First-principles data

band alignment (HSE06, as a correction to r²SCAN+rVV10) gives the (110) surface of Cu3VTe2S2 (space group Cmm2) (against: TiO2) an electron barrier height Φe from rutile-phase TiO2 at the lowest-energy face calculated with HSE06 of 1.64 eV, an energy barrier for hole transfer from rutile-phase TiO2 calculated with HSE06 of -3.79 eV and a HSE06 barrier height min(Φe, Φh) from TiO2 (rutile) of -3.79 eV. band alignment (HSE06, as a correction to r²SCAN+rVV10) predicts that a (001)-oriented surface of YAgS4 (space group P4/nbm, tetragonal) (against: TiO2) has an electron barrier height Φe from rutile-phase TiO2 at the lowest-energy face calculated with HSE06 of 2.39 eV, an energy barrier for hole transfer from rutile-phase TiO2 calculated with HSE06 of -4.18 eV and a HSE06 barrier height min(Φe, Φh) from TiO2 (rutile) of -4.18 eV. band alignment (HSE06, as a correction to r²SCAN+rVV10) predicts that a (001)-oriented surface of WMo2Te6 (space group Cmcm, orthorhombic) (against: TiO2) has an electron barrier height Φe from rutile-phase TiO2 at the lowest-energy face calculated with HSE06 of 1.12 eV, an energy barrier for hole transfer from rutile-phase TiO2 calculated with HSE06 of -3.27 eV and a HSE06 barrier height min(Φe, Φh) from TiO2 (rutile) of -3.27 eV. band alignment (HSE06, as a correction to r²SCAN+rVV10) gives the (001) surface of TaIBr3 (space group C2/m) (against: TiO2) an electron barrier height Φe from rutile-phase TiO2 at the lowest-energy face calculated with HSE06 of 0.22 eV, an energy barrier for hole transfer from rutile-phase TiO2 calculated with HSE06 of -1.81 eV and a HSE06 barrier height min(Φe, Φh) from TiO2 (rutile) of -1.81 eV.